monoclinic HfO2 (P21/c), vanadium (V, which isn't a vacancy) on Hf's site, charge +2, spin 1/2, about C1 symmetry, nucleus: O with 1 V at 1.73 Å and 2 Hf at 2.25 to 2.44 Å, 2.58 Å from the atom with the most spin / r2SCAN on HSE06 geometries (remark: a lower, rearranged state exists; in a test radical the isotropic part was over 25% off the all-electron value) / isotropic ¹⁷O hyperfine coupling a: -5.81 MHz / axial ¹⁷O hyperfine coupling b (A∥ = a + 2b): -4.93 MHz